Task: estimate the r2SCAN on HSE06 geometries result for interstitial Hf in monoclinic HfO2 (P21/c) (charge +3, spin 1/2, about C1 symmetry, nucleus: O with 4 Hf at 2.02 to 2.23 Å, 2.02 Å from the atom with the most spin).
Answer: quadrupole coupling eQVzz/h of ¹⁷O -2.14 MHz and net spin on the atom (in its Voronoi cell) 0.030 electrons